First-principles data

aluminium niobate (AlNbO4) [I41md] (under +0.75% shear between [001] and [100]) was studied in TM, where its total energy per atom referenced to zero strain equals 0.156 meV atom⁻¹ and its τ equals 0.664 GPa.
ZrAl2 [P6/mmm] (-4.5% uniaxial strain along [1-100]) was studied in DFT-r2SCAN (remark: doubtful), where its total energy per atom referenced to zero strain equals 24.20 meV atom⁻¹.
NaAlSe2 [C2/c] ((001)-plane biaxial strain: -0.8%) was studied in PET-OMat-S+D3(BJ) (machine-learned potential) (remark: doubtful: it relaxed to a cell whose proportions differ from the given one's by over 8%), where its total energy per atom referenced to zero strain equals 0.458 meV atom⁻¹ and its average in-plane stress (tensile positive) equals -0.388 GPa.
Within r2SCAN+D4, CuAlCOCl4 [P-1] (+1% uniaxial strain along [100], other dimensions held) is found to have a total energy per atom referenced to zero strain of 0.131 meV atom⁻¹ and a tension-positive uniaxial stress of 0.175 GPa.
Within PET-MAD-S 1.6+D3(BJ) (machine-learned potential), InGa2Al3Sb6 [P3m1] (+1% biaxial strain in the (11-20) plane) is found to have a total energy per atom referenced to zero strain of 1.765 meV atom⁻¹ and an average in-plane stress (tensile positive) of 0.959 GPa.
Within DFT-PBEsol, Cd2SnGeP4 [I-4] (+3.6% equibiaxial strain in (100), other strain components zero) is found to have a total energy per atom referenced to zero strain of 26.61 meV atom⁻¹ and an average in-plane stress (tensile positive) of 4.644 GPa.
CdSbP [C2] (+0.5% uniaxial strain along [100]) was studied in DFT-PBEsol, where its total energy per atom referenced to zero strain equals 0.105 meV atom⁻¹ and its tension-positive uniaxial stress equals 0.259 GPa.
chalcopyrite silver aluminum disulfide [I-42d] ((110)-plane biaxial strain: +1.2%) was studied in DFT-r2SCAN, where its total energy per atom referenced to zero strain equals 1.976 meV atom⁻¹ and its average in-plane stress (tensile positive) equals 1.280 GPa.
CrC [Fm-3m] (+1.6% biaxial strain in the (110) plane) was studied in PET-OMat-S (machine-learned potential), where its total energy per atom referenced to zero strain equals 7.808 meV atom⁻¹ and its average in-plane stress (tensile positive) equals 8.862 GPa.
MoSTe [R3m] ((0001)-plane biaxial strain: +1%) was studied in rev-vdW-DF2, where its total energy per atom referenced to zero strain equals 2.482 meV atom⁻¹ and its average in-plane stress (tensile positive) equals 1.932 GPa.
wurtzite beryllium sulphide ((0001)-plane biaxial strain: +2%) was studied in PET-MAD-S 1.6 (machine-learned potential), where its total energy per atom referenced to zero strain equals 8.129 meV atom⁻¹ and its average in-plane stress (tensile positive) equals 4.340 GPa.
Within PET-OMAD-S (machine-learned potential), YScIn2N4 [P4mm] (-3% uniaxial strain along [001], other dimensions held) is found to have a total energy per atom referenced to zero strain of 12.33 meV atom⁻¹ and a tension-positive uniaxial stress of -11.07 GPa.
Within DFT-r2SCAN, InGa2BSb3P [Cm] (+2% biaxial strain in the (010) plane) (remark: doubtful) is found to have a total energy per atom referenced to zero strain of 7.112 meV atom⁻¹.
MgCd2S3 [P3m1] (+3.6% biaxial strain in the (0001) plane, other dimensions held) was studied in DFT-PBEsol (remark: doubtful), where its total energy per atom referenced to zero strain equals 23.93 meV atom⁻¹.
ScRuCo2C [P4/mmm] ((001)-plane biaxial strain: -1%) was studied in DFT-HSE06 (remark: doubtful), where its total energy per atom referenced to zero strain equals 2.940 meV atom⁻¹ and its average in-plane stress (tensile positive) equals -4.263 GPa.
Within rVV10, sulphur (S) [P3221] (+0.75% uniaxial deformation along [0001]) (remark: doubtful: it relaxed to a cell whose proportions differ from the given one's by over 8%) is found to have a total energy per atom referenced to zero strain of 0.483 meV atom⁻¹ and a tension-positive uniaxial stress of 0.914 GPa.
Within PBEsol+D3, barium hexafluorostannate (BaSnF6) [R-3m] (-1% uniaxial deformation along [11-20]) is found to have a total energy per atom referenced to zero strain of 0.382 meV atom⁻¹ and a tension-positive uniaxial stress of -0.785 GPa.
Within DFT-r2SCAN, β-MoSi2 [P6222] (+1.8% shear strain between [1-100] and [0001]) is found to have a total energy per atom referenced to zero strain of 2.104 meV atom⁻¹ and a τ of 2.816 GPa.
Within DFT-r2SCAN, B5PAsSb3 [R3m] (+1.5% equibiaxial strain in (10-10), other strain components zero) is found to have a total energy per atom referenced to zero strain of 6.804 meV atom⁻¹ and an average in-plane stress (tensile positive) of 4.411 GPa.
kotulskite (PdTe) [P63/mmc] (-2.4% biaxial strain in the (10-10) plane) was studied in PET-MAD-S 1.6 (machine-learned potential), where its total energy per atom referenced to zero strain equals 7.786 meV atom⁻¹ and its average in-plane stress (tensile positive) equals -2.385 GPa.
Within PET-OMat-S+D3(BJ) (machine-learned potential), aluminum antimonide (AlSb) ((111)-plane biaxial strain: -1%) is found to have a total energy per atom referenced to zero strain of 2.087 meV atom⁻¹ and an average in-plane stress (tensile positive) of -1.177 GPa.
TaNbPt2 [C2/m] (+2.4% biaxial strain in the (001) plane, other dimensions held) was studied in PET-MAD-S 1.6 (machine-learned potential), where its total energy per atom referenced to zero strain equals 29.40 meV atom⁻¹ and its average in-plane stress (tensile positive) equals 11.39 GPa.
Within r2SCAN+SOC, Mg3TaN3 [Cmcm] (+2% equibiaxial strain in (100), other strain components zero) is found to have a total energy per atom referenced to zero strain of 6.256 meV atom⁻¹ and an average in-plane stress (tensile positive) of 3.407 GPa.
zinc(II) selenide (ZnSe) (+3% uniaxial deformation along [111]) was studied in PBEsol+U, where its total energy per atom referenced to zero strain equals 5.430 meV atom⁻¹ and its tension-positive uniaxial stress equals 2.881 GPa.
Within rev-vdW-DF2, Rb2LiIrBr6 [P-3m1] ((11-20)-plane biaxial strain: -2.4%) is found to have a total energy per atom referenced to zero strain of 3.829 meV atom⁻¹ and an average in-plane stress (tensile positive) of -0.882 GPa.
barium monoaluminate (BaAl2O4) [C2] (-3.6% uniaxial deformation along [001]) was studied in rigid-ion Morse (force field) (remark: doubtful), where its total energy per atom referenced to zero strain equals 1.236 meV atom⁻¹ and its tension-positive uniaxial stress equals -1.353 GPa.
wurtzite indium(III) antimonide [P63mc] (under +4.5% shear between [0001] and [1-100]) was studied in TPSS, where its total energy per atom referenced to zero strain equals 3.509 meV atom⁻¹ and its τ equals 0.703 GPa.
Within r2SCAN+rVV10, Mn2CoAl [F-43m] (under +1.5% shear between [110] and [001]) is found to have a total energy per atom referenced to zero strain of 1.099 meV atom⁻¹ and a τ of 1.848 GPa.
Within DFT-PBEsol, indium(III) phosphide (InP) (under +1.2% shear between [110] and [001]) is found to have a total energy per atom referenced to zero strain of 0.493 meV atom⁻¹ and a τ of 0.518 GPa.
Within rVV10, graphite (carbon) [P63/mmc] (ε = +2% along [1-100], all other strain components zero) is found to have a total energy per atom referenced to zero strain of 10.62 meV atom⁻¹ and a tension-positive uniaxial stress of 19.97 GPa.
K2CdSnS4 [C2] (+1.6% uniaxial deformation along [010]) was studied in DFT-PBEsol, where its total energy per atom referenced to zero strain equals 0.180 meV atom⁻¹ and its tension-positive uniaxial stress equals 0.130 GPa.
Al3PAs2 [I-4m2] ((110)-plane biaxial strain: +1.6%) was studied in GFN1-xTB (tight binding), where its total energy per atom referenced to zero strain equals 2.816 meV atom⁻¹ and its average in-plane stress (tensile positive) equals 1.277 GPa.